First-principles data

Q: What does harmonic transition-state theory on optB88-vdW//rev-vdW-DF2 give for SiClCH₂CHCH₂_ad → SiCH₂CHCH₂_ad + Cl_ad on δ-Ni₂Si (100) (Ni-terminated, axes b < a < c) (remark: the same calculation in rev-vdW-DF2 missed its lab check on barriers)?
A: The log10(k_1/s⁻¹), forward step, T = 200 °C is 9.1, the log10(k_1/s⁻¹), forward step, T = 300 °C is 9.8, the log10(k_1/s⁻¹), forward step, T = 400 °C is 10.2 and the log10 of the site-normalized backward rate constant in s⁻¹ at unit coverages, 300 °C is 8.2.

Task: estimate the harmonic transition-state theory on r²SCAN+rVV10//rev-vdW-DF2 result for the reaction C2H4* → 2 CH2* on Si-terminated hexagonal MoSi2(10-11) (remark: the same calculation in rev-vdW-DF2 missed its lab check on barriers; a much lower path may exist).
Answer: log10(k_1/s⁻¹), forward step, T = 200 °C -3.7, log10(k_1/s⁻¹), forward step, T = 300 °C -0.8, log10(k_1/s⁻¹), forward step, T = 400 °C 1.3, log10 of the site-normalized backward rate constant in s⁻¹ at unit coverages, 300 °C -3.2 and log10 of the fraction of gas-phase collisions with the surface that lead to reaction at 300 °C -3.5

Q: What does harmonic transition-state theory on rev-vdW-DF2 give for the decomposition of surface-bound CH₃CH₂CH₂ to surface-bound CH₃CH₂CH and hydrogen adatom on Ru(101̄5) (remark: this method missed its lab check on barriers)?
A: The log10(k_1/s⁻¹), forward step, T = 200 °C is 8.5, the log10(k_1/s⁻¹), forward step, T = 300 °C is 9.3, the log10(k_1/s⁻¹), forward step, T = 400 °C is 9.9 and the log10 of the site-normalized backward rate constant in s⁻¹ at unit coverages, 300 °C is 6.8.

Q: What does harmonic transition-state theory on RPBE//rev-vdW-DF2 give for the reaction Co(tmeda)Cl2* → CoCl2* + tmeda* on Al/Co-terminated CoAl(110) (tmeda: tetramethylethylenediamine) (remark: may include the slab's own magnetism; only an estimate, as no saddle converged)?
A: The log10(k_1/s⁻¹), forward step, T = 200 °C is 5.6, the log10(k_1/s⁻¹), forward step, T = 300 °C is 7.0, the log10(k_1/s⁻¹), forward step, T = 400 °C is 8.0, the log10 of the site-normalized backward rate constant in s⁻¹ at unit coverages, 300 °C is 7.8 and the log10 of the fraction of gas-phase collisions with the surface that lead to reaction at 300 °C is -11.0.